First-principles data

Task: estimate the rev-vdW-DF2 result for NH adsorbed on Ru(10-11) (remark: this method missed its lab check).
Answer: formation energy relative to NH$_{3}$(g) and H$_{2}$(g) -0.98 eV